Calculated properties

Sn3PbSe4 (space group Pm-3m); DFT (PBEsol); bulk modulus: 57 GPa
ordered Mg0.25Zn0.375Cd0.375O (space group Pm); MACE-MPA-0+D3(BJ) (machine-learned potential); bulk modulus: 111 GPa
Hf3ZrCN3 (space group Amm2); PET-OMAD-S (machine-learned potential); bulk modulus: 249 GPa
diamond cubic Si (space group Fd-3m); DFT (PBE); bulk modulus: 89 GPa [experimental value: bulk modulus = 97.8 GPa (single crystal, 293 K, from single-crystal elastic constants)]
W2MoGeSi5 (space group Fmm2); PET-MAD-S 1.6 (machine-learned potential); bulk modulus: 192 GPa
ordered Hg2Sn0.5Ge0.5Se4 (space group C2); PET-OMAD-S (machine-learned potential); bulk modulus: 31 GPa
PbSbAsO6 (space group P312); DFT (PBEsol); bulk modulus: 112 GPa
YTaMo3W (space group R3m); MACE-MPA-0 (machine-learned potential); bulk modulus: 181 GPa
ordered Mg0.25Zn0.75O (space group P-43m); PET-OMat-S (machine-learned potential); bulk modulus: 124 GPa
LiCuHgI4 (space group P222); PET-OMat-S (machine-learned potential); bulk modulus: 14 GPa
CoZn4O5 (space group Immm); MACE-MPA-0 (machine-learned potential); bulk modulus: 169 GPa
HgZnSe2 (space group P63mc); PET-MAD-S 1.6 (machine-learned potential); bulk modulus: 52 GPa
CuAu-ordered In0.5Ga0.5P (space group P-4m2); DFT-LDA; bulk modulus: 79 GPa
CaZnMn4Se8 (space group F-43m); MACE-MPA-0 (machine-learned potential) (remark: not the ground state); bulk modulus: 56 GPa
Al4SiO8 (space group C2/m); SevenNet-0 (machine-learned potential); bulk modulus: 177 GPa [experimental value: Al4SiO8 (mullite, Pbam): bulk modulus = 167.5 GPa (single crystal, 298 K, derived from single-crystal elastic constants, resonant ultrasound spectroscopy)]
B2 LiMg (space group Pm-3m); AM05; bulk modulus: 27 GPa